r²SCAN+rVV10 run on CsFeS2O8 (P-3) (remark: not the ground state) finished: calculated widest band gap in the vicinity of the Fermi level = 2.024 eV, calculated HOMO-LUMO gap = 2.024 eV
hybrid DFT (HSE06) run on Ge3Si (Cmcm), neutral Si-on-Ge antisite (next to 4 Ge), 32-atom cell finished: calculated widest band gap in the vicinity of the Fermi level = 0.867 eV, calculated HOMO-LUMO gap = 0.867 eV
SCAN+rVV10 run on tetragonal BeSiSb2 (I-42d) finished: calculated widest band gap in the vicinity of the Fermi level = 0.545 eV, calculated HOMO-LUMO gap = 0.545 eV
vdW-DF2 run on cubic ScF3 (Pm-3m), bromine on the fluorine site (BrF), 1/24 substitution finished: calculated widest band gap in the vicinity of the Fermi level = 3.649 eV, calculated HOMO-LUMO gap = 3.649 eV